crystal & symmetry & functional & result \\
\hline
CuZnIrO4 & Imma & r2SCAN+U & mean Bader basin volume (Cu) 9.3 Å³; mean Bader basin volume (Zn) 10.9 Å³; mean Bader basin volume (Ir) 12.1 Å³; mean Bader basin volume (O) 11.3 Å³ \\
Au2Y7S2 & Imm2 & DFT-r2SCAN & states at the Fermi level 0.51 per eV per atom \\
NiAgSrF6 & P2_1/c & r2SCAN+U & bulk modulus 69 GPa \\
SrY3Al8 & R3m & DFT-r2SCAN & volume 20.9 Å³ per atom \\
C16H12BClN2 & P2_1 & r2SCAN+rVV10 & theoretical least direct gap 2.06 eV \\
Co4AmO8 & C2/m & r2SCAN+U & mean Bader basin volume (Co) 7.1 Å³; mean Bader basin volume (Am) 17.5 Å³; mean Bader basin volume (O) 12.3 Å³ \\
CoP2O6 & C2/c & r2SCAN+U & electron density of states mass 21 m_e; effective density of conduction states at 300 K 2.3e+21 per cm³; distance to the next conduction band of its spin 0.00 eV; hole mass 17 m_e; hole density of states mass 10 m_e; effective density of valence states at 300 K 8.5e+20 per cm³ \\
NpRhCdO6 & P-31c & r2SCAN shifted to the HSE06 gap & theoretical onset above band gap 0.10 eV; onset of direct absorption at 10 per μm 1.50 eV; direct absorption at 589 nm 21 per μm; efficiency of an ideal solar cell 0.5 μm thick by direct absorption 30.5 % \\
Rh2FeZr5 & Pbam & DFT-r2SCAN & mean Bader charge (Zr) 1.27 e; mean Bader charge (Fe) -2.10 e; mean Bader charge (Rh) -2.12 e \\
V3Rb2F8 & C2/m & r2SCAN+U & net magnetic moment 0.23 μB per atom \\
BiLa4Sb2 & I-42d & r2SCAN+rVV10 & net spin moment (with spin-orbit coupling) 1.28 μB per formula unit \\
TaFeRbSe3 & P2_1/m & DFT-r2SCAN & volume 24.3 Å³ per atom \\
Al4Au2Ca & Pnma & DFT-r2SCAN & mean Bader basin volume (Ca) 13.2 Å³; mean Bader basin volume (Au) 36.2 Å³; mean Bader basin volume (Al) 10.9 Å³ \\
CuNi2Hf2 & Immm & DFT-r2SCAN & states at the Fermi level per eV per atom of its element (Hf 5d) 1.00; states at the Fermi level per eV per atom of its element (Ni 3d) 0.33; states at the Fermi level per eV per atom of its element (Cu 3d) 0.12 \\
FePt6Cu & P4/mmm & DFT-r2SCAN & shear modulus 85.3 GPa; Young's modulus 229 GPa; Poisson ratio 0.34; density 18.4 g/cm³; hydrostatic bulk modulus 247 GPa; universal anisotropy index 0.33 \\
ScLaSi4 & Pbam & DFT-r2SCAN & plasma frequency 2.88 eV; rms Fermi velocity 4.13 ×10⁵ m/s; resistivity times mean free path 26.7 ×10⁻¹⁶ Ω m²; lowest plasma frequency 2.29 eV; highest plasma frequency 3.23 eV; resistivity times mean free path along best axis 22.8 ×10⁻¹⁶ Ω m² \\
C12H12CuN12 & C2/c & r2SCAN+rVV10 & formation energy 0.12 eV per atom \\
GaIr5Sc2B2 & P4/mbm & DFT-r2SCAN & permittivity at 633 nm (ε1) 12; permittivity at 633 nm (ε2) 20 \\
ZrYLa2P4 & P2/m & DFT-r2SCAN & reflectance (450 nm) 37 %; reflectance (550 nm) 38 %; reflectance (633 nm) 36 %; reflectance (650 nm) 36 % \\
PuPbCsCl6 & P1 & r2SCAN+rVV10 & magnetisation 0.21 T \\
EuI2 & P21/c & r2SCAN+rVV10 shifted to the HSE06 gap & refractive index at long wavelengths 1.97; electronic permittivity 3.87; refractive index at 589 nm 2.02; birefringence at long wavelengths 0.027; birefringence at 589 nm 0.029; Abbe number 23 \\
IrRh3Ca2 & P6_3/mmc & DFT-r2SCAN & mean Bader basin volume (Ca) 12.4 Å³; mean Bader basin volume (Rh) 19.5 Å³; mean Bader basin volume (Ir) 22.1 Å³ \\
WCoPb2O6 & C2/m & DFT-HSE06 & sizes of the largest moments within atomic spheres (Co) 2.65 μB \\
Np2BiRb3Se6 & C2/m & r2SCAN+rVV10 & sizes of spin moments (with spin-orbit coupling, Np) 3.62 μB; net spin moment (with spin-orbit coupling) 7.75 μB per formula unit \\